Simulation summary

pristine C54 TiSi2(001), surface Ti atom (bonded to H and 8 Si, and to Si of the adsorbate; level with the adsorbate-free surface's top heavy atom) beside reacted SiH2Cl2 (split into SiH2 (on Si and Ti) and 2 × Cl (on Ti)), coverage 0.64 per nm² | r2SCAN ΔSCF on r2SCAN+rVV10 geometries (remark: its lab check passed, but had no case like this; the thin slab distorts; the surface is metastable, as it has a lower form; its calibration, in a metal, may not carry over; other products may be lower) | core-level Ti 2p3/2 binding energy (from the Fermi level, calibrated to one measured line) 453.83 eV